Compound  Symmetry  Theory  Mixing energy relative to NaSbTe₂ and NaSbSe₂ in the R-3m structure [meV atom⁻¹]
NaSbTeSe  P2/m  DFT-LDA  27.95